Simulation summary

DFT (PBEsol) predicts that In substituting for Al (next to 6 Al, 3 Co, 2 Ni and 3 Rh) in RhCoNiAl3 (space group P3m1) (5.56% In) has an a of 4.114 Å, a lattice parameter c of 5.052 Å, an average distance from the dopant site to its 14 nearest neighbors of 2.741 Å and a volumetric strain based on volume per atom of 1.590 %.
PET-MAD-S 1.6 (machine-learned potential) predicts that Sn substituting for In (site 1 of 3) in In6GaSb7 (space group C2/m) (1 in 18) has a substitution energy of 0.15 eV.
HISS predicts that the (110) V2Pd3 surface (space group I4/mmm) (slab thickness = 3.8 Å) has a WF of 4.43 eV.
HSE06 hybrid DFT predicts that Au2Ag7Ga2 (space group C2/m) (remark: doubtful: it includes the strain energy of another functional's geometry) has a heat of formation of -0.03 eV atom⁻¹.
PET-OMat-S (machine-learned potential) gives the point defect As_Mg in akimotoite (magnesium metasilicate) (space group R-3) (on 1 of 8 sublattice sites) a substitution energy of 7.45 eV.
MS-PBEl predicts that V3Al (space group Pm-3n) has a density of electronic states g(E) within roughly 0.4 eV on either side of the Fermi level of 1.446 states/eV per atom.
HSE06 hybrid DFT predicts that the point defect V_Zn^{0} (site 2 of 2) in Mg3Cd3Zn2S8 (space group P-4) (32-atom supercell, elemental reference states) (remark: doubtful: it includes the strain energy of another functional's geometry) has a ΔEf of 5.04 eV.
MACE-MPA-0 (machine-learned potential) gives the point defect Ir_Rh in CeRh2Si2 (space group I4/mmm) (on 1 of 10 sublattice sites) a substitution energy of 0.05 eV.
PBEsol+SOC predicts that the (110) EuHg surface (space group Pm-3m) (slab thickness = 5.4 Å) has a surface energy per unit area of 0.73 J/m2.
HSE06 hybrid DFT gives the point defect V_As^{0} in AgNi2AsO6 (space group R3) (40 atoms per supercell) (remark: doubtful) an average outward displacement of the defect's nearest neighbors of 0.269 Å and a displacement d_max of the most displaced host atom of 0.402 Å.
DFT (PBEsol) predicts that the (0001) Na3ScBr6 surface (space group P-31c) (slab thickness = 12.9 Å) has an electron affinity (EA) of 4.01 eV.
HSE06 hybrid DFT predicts that the point defect V_Pd^{0} in BaPd2Al (space group R-3m) (52 atoms per supercell) has a density of electronic states g(E) within roughly 0.4 eV on either side of the Fermi level of 0.411 states/eV per atom.
r2SCAN meta-GGA gives the point defect Ti_Hf in HfMoFe4 (space group F-43m) (on 1 of 4 sublattice sites) (remark: doubtful) a substitution energy of 0.19 eV.
MACE-MPA-0 (machine-learned potential) predicts that the (110) AgIn4 surface (space group I4/mmm) (slab thickness = 9.3 Å) has a surface energy per unit area of 0.40 J/m2.
optB88-vdW gives the (101) Ta3Mo4 surface (space group I4/mmm) (slab thickness = 9.5 Å) (remark: doubtful: it includes the strain energy of another functional's geometry) a surface energy per unit area of 3.58 J/m2.
PET-OMAD-S (machine-learned potential) predicts that CuGa2AsSe2 (space group Cmc21) has a mean atomic volume of 22.2 Å³/atom.